r²SCAN on HSE06 geometries gives the O_i–O_i complex in beta-Ga2O3 in C2/m (charge -1, spin 1/2, about Ci symmetry, nucleus: Ga with 6 O at 1.94 to 2.11 Å, 4.26 Å from the atom with the most spin, mean of 2 alike) (remark: this charge is never the stable one) a quadrupole coupling eQVzz/h of ⁶⁹Ga of -13.4 MHz and a net spin on the atom (in its Voronoi cell) of 0.002 electrons.

PBEsol on HSE06 geometries predicts that Li on Zn's site next to N on O's site in InGaZnO4 in P2/m (Ga and Zn ordered in rows, charge +3, spin 1/2, on the O site with 2 Ga and 2 Zn at a mean 1.99 Å, about C1 symmetry, nucleus: Ga with 5 O at 1.86 to 2.12 Å, 3.25 Å from the atom with the most spin) has a quadrupole coupling eQVzz/h of ⁶⁹Ga of 40.3 MHz and a net spin on the atom (in its Voronoi cell) of 0.008 electrons.

r²SCAN on HSE06 geometries gives the V_Ga–Fe_Ga complex in wurtzite GaN (charge -2, spin 3, about C1 symmetry, nucleus: Ga with 4 N at 1.92 to 1.96 Å, 5.54 Å from the atom with the most spin) a quadrupole coupling eQVzz/h of ⁶⁹Ga of 13.7 MHz and a net spin on the atom (in its Voronoi cell) of -0.007 electrons.